Calculations on Cl diffusion along the Σ3 (110) twist grain boundary in bcc Mo with r2SCAN (remark: this method missed its lab check) yield a migration barrier of the pair of substitutional Cl and a vacancy on Mo sites (along [1-12]) of 1.98 eV, a migration barrier of the pair of substitutional Cl and a vacancy on Mo sites (along [1-1-1]) of 1.65 eV, a migration barrier of the Cl interstitial or interstitialcy (along [1-12]) of 1.24 eV and a migration barrier of the Cl interstitial or interstitialcy (along [1-1-1]) of 1.27 eV.